{"formula": "amorphous La2Si2O7", "case": "reaction Si-O + CH3OH → Si-OCH3 + H-O of one molecule with one Si-O bond, at one 1.64 Å bond picked as typical, with the attacked Si bonded to 4 O, and the leaving O to 1 Si and 2 La at angles of 86° and 165° to the bond", "xc": "r2SCAN+rVV10", "remark": "this method missed its lab check on reaction energies; a learned potential made the glass; other bonds change too; the search is unsure in glasses with a metal; the molecule splits at another bond first", "reaction energy (from the free gas and the empty glass, negative if favourable) [eV]": 0.89}
{"formula": "splitting of surface-bound SiH2I2 into surface-bound SiHI2 and H on the Co/Si-terminated (100) face of CoSi already carrying 20.5 adsorbed cobalt atoms per square nanometer", "case": "1.17 nm² of surface per periodic cell", "xc": "rev-vdW-DF2", "remark": "not checked against measurements; an adsorbed state may be short-lived; it may split as it lands", "reaction energy (each species adsorbed separately) [eV]": -1.69}
{"formula": "a-Na2Si2O5", "case": "reaction Na-O + HF → Na-F + H-O of one molecule with one Na-O bond, d(Na–O) = 2.2 Å, site selected for a low-lying TS and product, Na attacked (3 O neighbours), O leaving (1 Si + 2 Na, at 87° and 145° to the bond)", "xc": "r2SCAN+rVV10", "remark": "this method missed its lab check on reaction energies; a learned potential made the glass; other bonds change too; the search is unsure in glasses with a metal; the molecule falls apart with no barrier", "reaction energy (from the free gas and the empty glass, negative if favourable) [eV]": -2.04}
{"formula": "the reaction Ni(tmeda)Cl2* + AlCl3* → Ni(tmeda)Cl* + AlCl4* on Al-terminated NiAl(100)", "case": "tmeda: tetramethylethylenediamine", "xc": "optB88-vdW//rev-vdW-DF2", "remark": "this method puts whole depositions too far uphill", "reaction energy (each species adsorbed separately) [eV]": 0.11}
{"formula": "a-In2O3", "case": "reaction In-O + H2S → In-SH + H-O of one molecule with one In-O bond, bond selected as typical, In–O distance 2.14 Å, first shell of 6 O for the attacked In and 3 In for the leaving O, In–O–In angles involving the bond 100°, 118°", "xc": "PBE0-D3(BJ) on r2SCAN+rVV10 geometries", "remark": "the same calculation in r2SCAN+rVV10 missed its lab check on reaction energies; a learned potential made the glass; other bonds change too; the search is unsure in glasses with a metal; the molecule falls apart with no barrier; the attacked bond doesn't fully break", "reaction energy (from the free gas and the empty glass, negative if favourable) [eV]": 2.17}
{"formula": "the reaction TaCl* → Ta* + Cl* on Si-terminated TaSi2(10-12) precovered with 15.7 Si per nm²", "case": "1.53 nm² cell", "xc": "rev-vdW-DF2", "remark": "this method puts whole depositions too far uphill; an adsorbed state may be short-lived; the surface itself rearranges; the layer rearranges into a lower form than its reference; the layer has a lower arrangement that the search missed; the layer is metastable", "reaction energy (each species adsorbed separately) [eV]": 0.82}
{"formula": "SiHCl3* → SiHCl2* + Cl* on CoSi2(111), Si-terminated, 0.7 iPr-DAD nm⁻² precoverage", "case": "1.49 nm² cell, iPr-dad: 1,4-diisopropyl-1,4-diazabutadiene", "xc": "optB88-vdW//rev-vdW-DF2", "remark": "not checked against measurements", "reaction energy (each species adsorbed separately) [eV]": -0.86}
{"formula": "CHNH(a) → HCN(a) + H(a) on RuAl(110)-Al/Ru", "xc": "RPBE//rev-vdW-DF2", "remark": "not checked against measurements", "reaction energy (each species adsorbed separately) [eV]": -0.24}
{"formula": "dissociation of adsorbed cyclo[CH2CHCHCHCHCH] into adsorbed C6H6 and H on the Rh(100) surface", "xc": "RPBE//rev-vdW-DF2", "remark": "not checked against measurements", "reaction energy (each species adsorbed separately) [eV]": -0.71}
{"formula": "H2_ads → 2 H_ads on Ru(0001) (PF3 precoverage = 2.9 nm⁻²)", "case": "1.02 nm² of surface per periodic cell", "xc": "optB88-vdW//rev-vdW-DF2", "remark": "not checked against measurements", "reaction energy (each species adsorbed separately) [eV]": -0.59}
{"formula": "hydrogenated amorphous SiC with 42 atomic percent hydrogen (simulated as Si40C44H60)", "case": "reaction Si-H + H2S → Si-SH + H2 of one molecule with one Si-H bond, one 1.49 Å bond chosen for a low-energy final state, first coordination shell 1 H + 3 C around the attacked Si and 1 Si around the leaving H", "xc": "r2SCAN+rVV10", "remark": "this method missed its lab check on reaction energies; the glass is a bond-switching model", "reaction energy (from the free gas and the empty glass, with the by-product removed to the gas, negative if favourable) [eV]": -0.75}
{"formula": "the reaction CO2* → CO* + O* on Mo(321) precovered with 9.0 CO per nm²", "case": "1.11 nm² cell", "xc": "optB88-vdW//rev-vdW-DF2", "remark": "not checked against measurements; the layer rearranges into a higher form than its reference, and a lower one may exist; the surface itself rearranges; the layer rearranges into a lower form than its reference; the layer has a lower arrangement that the search missed; the search may have missed a lower arrangement of the layer", "reaction energy (each species adsorbed separately) [eV]": -0.61}
{"formula": "elementary step NiCl* + H* → Ni* + HCl* on Ni2Al3(10-11) with Al termination", "xc": "RPBE//rev-vdW-DF2", "remark": "this method puts whole depositions too far uphill", "reaction energy (each species adsorbed separately) [eV]": 2.26}
{"formula": "reaction Zr(N(CH3)2)4* + H* → Zr(N(CH3)2)3* + HN(CH3)2* on Al-terminated D023-ZrAl3(110)", "xc": "RPBE//rev-vdW-DF2", "remark": "this method puts whole depositions too far uphill", "reaction energy (each species adsorbed separately) [eV]": -0.83}
{"formula": "elementary step CHC* + * → C2* + H* on Ir(100)", "xc": "RPBE//rev-vdW-DF2", "remark": "not checked against measurements", "reaction energy (each species adsorbed separately) [eV]": 0.80}
{"formula": "hydroxylated α-Al2O3(0001) slab carrying 15.3 bridging OH groups per square nanometre", "case": "reaction O-H* + O-Mg(OH)* → (O)2Mg* + H2O (condensation; following O-H* + MgCp2 → O-Mg(C5H5)* + CpH and then O-Mg(C5H5)* + H2O → O-Mg(OH)* + CpH; the grafted Mg is bonded to one O and two OH of the surface), calculated in a cell of 1.37 square nanometers", "xc": "r2SCAN+rVV10", "remark": "not checked against measurements", "reaction energy (to the separated products) [eV]": 1.40, "reaction energy (to the adsorbed products, before desorption) [eV]": 0.29, "desorption energy of the gaseous product [eV]": 1.11}